First-principles data

HSE06 on r²SCAN geometries gives a Ga atom (bonded to 4 O at 1.81 to 1.88 Å) in InGaZnO4 in a low-density amorphous state at 4.75 g/cm³ (defect-free, quenched sample 3) (remark: such values missed their lab check; a learned potential made the glass; the sign means little, as η is near 1) a C_Q(⁷¹Ga) of -9.3 MHz.